With WC, we obtain for LiCaAlF6 (P312) (remark: doubtful: it includes the strain energy of another functional's geometry) an energy relative to the P-31c order of 0.639 meV/atom.